Si: the Si(001) surface with 6 F added, structure f66d45 by DFT-r2SCAN → E_rel (start = 0) -3.35 eV